Calculated properties

| crystal | case | method | remark | result |
|---|---|---|---|---|
| substitutional Sn at the Ni site 4.0 Å below the Ni/Si-terminated NiSi(111) surface | b < a < c setting | r²SCAN+rVV10 on rescaled rev-vdW-DF2 geometries | the same calculation in rev-vdW-DF2 missed its lab check on pure metals; metastable, as a structure with a displaced host atom lies over 1 eV lower | substitution energy (Sn taken from solid α-Sn, Ni returned to ferromagnetic solid Ni) 4.07 eV |
| Si in place of one Mo atom 0.1 Å below the Mo/Si-terminated tetragonal MoSi2(110) surface | - | RPBE on rescaled rev-vdW-DF2 geometries | the same calculation in rev-vdW-DF2 missed its lab check on pure metals | E_f(Si_Mo) with respect to solid Si and Mo 1.59 eV; segregation energy relative to the equivalent site 4.6 Å below the surface (negative if this site is favored) -2.87 eV |
| molybdenum incorporated at one Si lattice site 4.5 Å beneath the IrSi(011) surface (Si-terminated) | b < a < c setting | rev-vdW-DF2 | this method missed its lab check on pure metals; a whole plane shifted sideways, so it may depend on the slab's size | E_f(Mo_Si) with respect to solid Mo and Si 2.10 eV |
| Cu(110) slab with a single I-for-Cu substitution at 2.5 Å depth | - | r²SCAN+rVV10 on rescaled rev-vdW-DF2 geometries | the same calculation in rev-vdW-DF2 missed its lab check on pure metals; metastable, as a structure with a displaced host atom lies lower | I-for-Cu substitutional energy with μ(I) = E(HI, gas) − ½E(H₂, gas) and μ(Cu) = E(solid Cu) per atom 2.76 eV; segregation energy relative to the equivalent site 3.7 Å below the surface (negative if this site is favored) -0.08 eV |
| Ga atom occupying an W site in amorphous WN | average over sites | PBEsol on r²SCAN geometries | not checked against measurements; a learned potential made the glass | E_sub (vs. bulk Ga and bulk W) 1.24 eV |
| one hydrogen atom incorporated on the iridium sublattice of IrAl at 4.4 Å below the Al/Ir-terminated (110) face | H sits at the side of the vacancy, whose formation is included | rev-vdW-DF2 | this method missed its lab check on pure metals | substitution energy (H taken from gaseous ½ H2, Ir returned to solid Ir) 1.89 eV |
| O in place of one Si atom 5.0 Å below the Si/Ti-terminated TiSi(210) surface | axes b < c < a | rev-vdW-DF2 | this method missed its lab check on pure metals | substitutional formation energy E_f (μ_O from gaseous H₂O minus H₂, μ_Si from bulk solid Si) 0.42 eV |
| substitutional B atom in the top layer of Ru(101̄1) | - | rev-vdW-DF2 | this method missed its lab check on pure metals | substitutional incorporation energy (B source: gaseous BH₃ minus 3/2 H₂, Ru sink: crystalline Ru) -0.84 eV; segregation energy relative to the equivalent site 4.4 Å below the surface (negative if this site is favored) -1.72 eV |
| C in place of one W atom in the top plane of the W(100) surface | C relaxes off the site | rev-vdW-DF2 | this method missed its lab check on pure metals; metastable, as the impurity lies lower away from the site | substitutional incorporation energy (C supplied by gaseous CH₄ minus 2 H₂, displaced W going to crystalline W) 0.80 eV; segregation energy relative to the equivalent site 4.6 Å below the surface (negative if this site is favored) -3.24 eV |
| N substituting for one Zr atom at a depth of 4.3 Å in Si-terminated ZrSi₂(021) | axes c < a < b, N relaxes off the site | RPBE on rescaled rev-vdW-DF2 geometries | the same calculation in rev-vdW-DF2 missed its lab check on pure metals | substitutional incorporation energy (N source: gaseous NH₃ minus 3/2 H₂, Zr sink: crystalline Zr) 4.34 eV; segregation energy relative to the equivalent site 4.6 Å below the surface (negative if this site is favored) -0.44 eV |
| Ge substituting for one Si atom 4.2 Å beneath the Ru/Si-terminated (110) surface of CsCl-type RuSi | - | BEEF-vdW on rescaled rev-vdW-DF2 geometries | the same calculation in rev-vdW-DF2 missed its lab check on pure metals | E_f(Ge_Si) with respect to solid Ge and Si 0.96 eV |
| one scandium atom incorporated on the nickel sublattice of NiAl at 2.1 Å below the Al/Ni-terminated (110) face | - | BEEF-vdW on rescaled rev-vdW-DF2 geometries | the same calculation in rev-vdW-DF2 missed its lab check on pure metals | E_sub (Sc from Sc(s), Ni to FM Ni(s)) 1.46 eV; segregation energy relative to the equivalent site 4.2 Å below the surface (negative if this site is favored) -0.40 eV |
| C in place of one Ni atom 3.8 Å below the Si-terminated NiSi2(111) surface | C relaxes off the site | BEEF-vdW on rescaled rev-vdW-DF2 geometries | the same calculation in rev-vdW-DF2 missed its lab check on pure metals; a whole plane shifted sideways, so it may depend on the slab's size | E_sub (C vs. CH₄(g) − 2 H₂(g), Ni vs. FM solid Ni) 5.02 eV |
| one boron atom incorporated on the rhodium sublattice of RhAl at 4.3 Å below the Al/Rh-terminated (110) face | - | BEEF-vdW on rescaled rev-vdW-DF2 geometries | the same calculation in rev-vdW-DF2 missed its lab check on pure metals | substitutional incorporation energy (B source: gaseous BH₃ minus 3/2 H₂, Rh sink: crystalline Rh) 3.70 eV |
| S in place of one Si atom 1.9 Å below the Si-terminated TaSi2(10-12) surface | - | r²SCAN+rVV10 on rescaled rev-vdW-DF2 geometries | the same calculation in rev-vdW-DF2 missed its lab check on pure metals | substitutional formation energy E_f (μ_S from gaseous H₂S minus H₂, μ_Si from bulk solid Si) 0.33 eV; segregation energy relative to the equivalent site 4.2 Å below the surface (negative if this site is favored) -0.44 eV |
| Ge in place of one Ti atom 4.2 Å below the Al-terminated γ-TiAl(110) surface | indices of the four-atom cell | rev-vdW-DF2 | this method missed its lab check on pure metals | E_f(Ge_Ti) with respect to solid Ge and Ti 0.11 eV |